{"formula": "Cs2Ga2Cl3F3", "sg": "R3m", "xc": "PBEsol", "remark": "doubtful", "mean electron effective mass [m_e]": 0.61}